| Formula | System | Theory | Remark | Site-projected s spin magnetisation (PAW sphere) [electrons] | l = 1 projected spin population in the atom's PAW augmentation sphere [electrons] | Atomic d spin population ρ$_{d}$ within the PAW radius [electrons] |
|---|---|---|---|---|---|---|
| amorphous InGaZnO4 of low density (5.53 g/cm³) | Ga atom (neighbours O at 1.87, 1.92, 1.96 and 2.01 Å; nearest metal Zn at 2.76 Å; 2.02 Å from the defect) with the most spin in its sphere at an O vacancy with one H 2.6 Å away (charge 0; as H on metal; the missing O was bonded to 1 Ga and 3 Zn; the metals nearest to the vacant site are Ga at 2.0 Å, Zn at 2.3 Å, Zn at 2.6 Å, Zn at 2.8 Å and Zn at 3.3 Å) | HSE06 on r2SCAN geometries | a learned potential made the glass; the structure isn't a minimum in HSE06; it may ionize in a larger cell; this form is never the stable one in HSE06 | 0.077 | 0.060 | 0.010 |